monoclinic Mg3Ge2CN6 [C2/m] by HLE17 => mh* (harmonic average over directions) 1.133 mₑ
trigonal MgScTi [P3m1] by r²SCAN (remark: doubtful) => intrinsic resistivity at 300 K 144.9 μΩ-cm
trigonal Hg3Zn3S2Te4 [P3m1] by HISS => computed energy gap 0.35 eV
orthorhombic ordered Ta0.5Nb0.5C [Pmmn] by rSCAN => average DOS within approximately ±0.2 eV of the Fermi level 0.316 states/eV per atom
trigonal Ga3AsBi2 [P3m1] by r²SCAN (remark: without LO-TO splitting) => top zone-centre optical mode 239 1/cm
hexagonal TiAg2 [P6/mmm] by GGA-PBEsol => formation energy 0.04 eV per atom
LaPdGaAl2 [Imm2] by GGA-PBEsol => intrinsic resistivity at 300 K 26.8 μΩ-cm
rhombohedral ordered Cd0.5Zn0.5Te [R3m] by GGA-PBEsol => formation energy -0.36 eV per atom
tetragonal Zr2GaSb3 [P-4m2] by PET-MAD-S 1.6 (machine-learned potential) => K0 84 GPa
orthorhombic Ta2NbTiS8 [Pmm2] by r2SCAN+SOC => average DOS within approximately ±0.4 eV of the Fermi level 0.471 states/eV per atom, highest spin magnetic moment among all atomic sites 0.339 μB, maximum magnitude of the site-projected orbital moment 0.017 μB
trigonal Pd2Sn3 [P-3m1], constrained to the Pd2Ga3 lattice by MACE-MPA-0 (machine-learned potential) (remark: without LO-TO splitting) => top zone-centre optical mode 281 1/cm
monoclinic lithium fluorosulfonate [C2/m], -0.75% (001) biaxial strain by HSE06+D3(BJ) => computed energy gap 8.22 eV
rhombohedral In3Al2As2Sb3 [R3m] by SOGGA11 => mean atomic volume 30.1 Å³ per atom
cubic LiScC [F-43m], -1% axial strain in the [111] direction by GGA-PBEsol => lowest zone-centre optic mode frequency (negative when imaginary) 465.1 1/cm
Nb2CSb MAX phase by r²SCAN => formation energy -0.51 eV per atom
rhombohedral Mg4HgS2Se3 [R3m], +3.6% shear deformation between [11-20] and [0001] by HSE => mean nearest-neighbour (NN) spacing 2.513 Å, shortest bond length from Se to its first coordination sphere 2.546 Å, maximum first-shell Se–neighbour separation r_max 2.648 Å
tetragonal ordered Mg0.5Zn0.5La2 [P4/mmm] by GGA-PBEsol => lowest zone-centre optic mode frequency (negative when imaginary) 39.09 1/cm
monoclinic InAl3As2Sb2 [Pm] by r2SCAN0 => computed energy gap 2.26 eV
tetragonal GePb3 [I-42d] by LAK => mean atomic volume 40.1 Å³ per atom
tetragonal Fr2BaCl4 [I4/mmm] by MS0 => formation energy -2.33 eV per atom
tetragonal hafnium orthosilicate [I41/amd] by PET-OMAD-S (machine-learned potential) => elastic tensor component C44 108.9 GPa, ν (Hill average) 0.292, isotropic aggregate VP 7.236 km s⁻¹, transverse sound velocity vt of the polycrystalline aggregate 3.924 km s⁻¹, θD^el 591.3 K
Ta3NbAsSb3 [Cm] by optB88-vdW => computed energy gap 0.00 eV
triclinic MgHgIn2F10 [P-1] by GGA-PBEsol => electron effective mass 0.51 mₑ
hexagonal Ti4Ga3 [P6/mmm] by HSE => computed energy gap 0.00 eV
rhombohedral MgCd3Se3S [R3m] by LDA (remark: doubtful) => mean electronic dielectric constant ε∞ 6.668, n∞ (orientational average) 2.582
hexagonal MoVTe4 [P-6m2] by PBEsol+DMFT => largest lasting magnetic moment of any d shell in the paramagnetic regime 0.761 μB, max. instantaneous d moment 2.007 μB, quasiparticle mass renormalisation 1.715
W4SeS3Te4 [Cm] by PET-OMAD-S+D3(BJ) (machine-learned potential) => shear modulus (VRH average) 42.89 GPa, Hill-averaged Young's modulus 106.4 GPa, highest Γ-point phonon frequency of the simulation cell 388.7 1/cm, ΔE_mix vs. Pm WSeTe and Pm WSTe 2.796 meV per atom, ν (Hill average) 0.240
monoclinic YCdIn2 [C2/m] by HSE => mean atomic volume 24.1 Å³ per atom
alpha-sodium metaaluminate [R-3m] by HSE => computed energy gap 6.91 eV
tetragonal LiSrP [P4/nmm] by GAM => elastic tensor component C33 57.21 GPa, elastic tensor component C44 31.04 GPa, ν (Hill average) 0.213, isotropic aggregate VP 5.043 km s⁻¹, transverse sound velocity vt of the polycrystalline aggregate 3.046 km s⁻¹, θD^el 357.1 K
orthorhombic LaSi5 [Immm] by vdW-DF-cx => average DOS within approximately ±0.4 eV of the Fermi level 0.454 states/eV per atom
hexagonal ordered ReSe1.5Te0.5 [P-6m2] by rVV10 => average DOS within approximately ±0.4 eV of the Fermi level 0.925 states/eV per atom, elastic tensor component C11 54.30 GPa, elastic tensor component C12 65.23 GPa, elastic tensor component C13 19.65 GPa, elastic tensor component C33 55.57 GPa, elastic tensor component C44 14.37 GPa